compound, space group, system, theory, remark, E_surf [J/m^2]
Si16BC14N, "Pmm2, orthorhombic", (112) facet, r²SCAN, may be polar, 3.05
δ-WN, P-6m2, (10-11) surface, r²SCAN, -, 1.57